First-principles data

| crystal | space group | case | theory | result |
|---|---|---|---|---|
| CuGaSTe | Cc | (010) surface, 4.0 Å film | DFT-PBEsol | surface formation energy 0.3 J/m^2 |
| Hf2Zr2CN | Cmmm | chlorine atom occupying a nitrogen lattice site (ClN), substituted fraction x = 1/4 | DFT-PBEsol | DOS near EF (about ±0.4 eV) 0.506 states/eV per atom |